r²SCAN+rVV10 run on Ta(110) deposited on Te(10-10) (remark: this method failed a lab check: work of separation) finished: work of separation per unit area = 3.10 J/m^2
r²SCAN+rVV10 run on Ge3N4(10-10) deposited on InN(11-20) finished: work of separation per unit area = 1.65 J/m^2, shortest interfacial contact distance = 1.81 Å, interface dipole (ID) = 0.354 eV
r²SCAN+rVV10 run on F-43m ZnTe(110) on Fm-3m PbS(110), fit 3 finished: work of separation per unit area = 0.826 J/m^2, shortest interfacial contact distance = 2.33 Å, interface dipole (ID) = 0.760 eV
r²SCAN+rVV10 run on Fm-3m Al(110) on P63/m Si3N4(10-10), fit 2 (remark: this method failed a lab check: work of separation) finished: work of separation per unit area = 2.75 J/m^2
r²SCAN+rVV10 run on Bi(0001)/orthorhombic perovskite-type NaTaO3(001) (remark: this method failed a lab check: a work of adhesion's change between two substrates) finished: interface separation energy = 0.310 J/m^2, work of adhesion (capped at twice the metal surface energy) = 0.311 J/m^2
r²SCAN+rVV10 run on Ti2AlN(0001) deposited on TiN(100), fit 2 finished: work of separation per unit area = 3.08 J/m^2, shortest interfacial contact distance = 2.10 Å, contact potential across the interface = 2.06 eV
r²SCAN+rVV10 run on Ni(111)/Ti-terminated 211 MAX-type Ti2SC(0001) finished: interface separation energy = 4.97 J/m^2, work of adhesion (capped at twice the metal surface energy) = 4.94 J/m^2, interlayer distance at the interface = 2.16 Å
r²SCAN+rVV10 run on TaO2(110) deposited on hexagonal CdS(10-10) (remark: this method failed a lab check: work of separation) finished: work of separation per unit area = 1.09 J/m^2
r²SCAN+rVV10 run on In(101) deposited on Ho(0001), fit 4 finished: work of separation per unit area = 2.38 J/m^2, shortest interfacial contact distance = 3.11 Å, contact potential across the interface = 0.557 eV
r²SCAN+rVV10 run on YNi2(111) deposited on BP(110) (remark: this method failed a lab check: work of separation) finished: work of separation per unit area = 3.02 J/m^2
r²SCAN+rVV10 run on Fm-3m LiI(111) on C2221 Y3TaO7(110) finished: work of separation per unit area = 0.866 J/m^2, shortest interfacial contact distance = 1.80 Å, interface dipole (ID) = -0.973 eV
r²SCAN+rVV10 run on ThTe(110) deposited on CsPbF3(110) (remark: this method failed a lab check: work of separation) finished: work of separation per unit area = 1.30 J/m^2
r²SCAN+rVV10 run on Fm-3m Cu(100) on Fm-3m SrTe(100), fit 2 (remark: this method failed a lab check: work of separation) finished: work of separation per unit area = 1.01 J/m^2
r²SCAN+rVV10 run on Ir2P(100) deposited on CaSnF6(11-20) (remark: this method failed a lab check: work of separation) finished: work of separation per unit area = 0.602 J/m^2
r²SCAN+rVV10 run on P-4m2 HgCdTe2(001) [zincblende (100)] on Fd-3m Ge(100) finished: work of separation per unit area = 0.776 J/m^2, shortest interfacial contact distance = 2.53 Å, interface dipole (ID) = -0.198 eV
r²SCAN+rVV10 run on Sr3BiN(110) deposited on CaNb2O6(010) finished: work of separation per unit area = 0.792 J/m^2, shortest interfacial contact distance = 2.44 Å, interface dipole (ID) = -1.86 eV
r²SCAN+rVV10 run on TiO2(101) [I41/amd] deposited on TlErS2(0001) finished: work of separation per unit area = 0.257 J/m^2, shortest interfacial contact distance = 3.08 Å, interface dipole (ID) = 0.925 eV
r²SCAN+rVV10 run on Fm-3m Pb(111) on Pnnm CaCl2(010), fit 3 (remark: this method failed a lab check: work of separation) finished: work of separation per unit area = 0.213 J/m^2
r²SCAN+rVV10 run on TiTe2(0001) deposited on NiSi(011) finished: work of separation per unit area = 0.830 J/m^2, shortest interfacial contact distance = 2.58 Å, contact potential across the interface = 0.240 eV
r²SCAN+rVV10 run on Si(100) deposited on BaSnF6(01-12), fit 3 finished: work of separation per unit area = 0.816 J/m^2, shortest interfacial contact distance = 1.64 Å, interface dipole (ID) = 0.247 eV
r²SCAN+rVV10 run on Hf(10-10) deposited on Cu2ZnSiS4(110) (remark: this method failed a lab check: work of separation) finished: work of separation per unit area = 2.24 J/m^2
r²SCAN+rVV10 run on Al(100) deposited on Li3NbO4(100) (remark: this method failed a lab check: work of separation) finished: work of separation per unit area = 0.624 J/m^2
r²SCAN+rVV10 run on NbAs2(10-1) deposited on PdSb2(110) finished: work of separation per unit area = 1.46 J/m^2, shortest interfacial contact distance = 2.52 Å, contact potential across the interface = 0.297 eV
r²SCAN+rVV10 run on I4/mmm In(101) on P-31m Ta2N(0001) finished: work of separation per unit area = 2.90 J/m^2, shortest interfacial contact distance = 2.91 Å, contact potential across the interface = -0.935 eV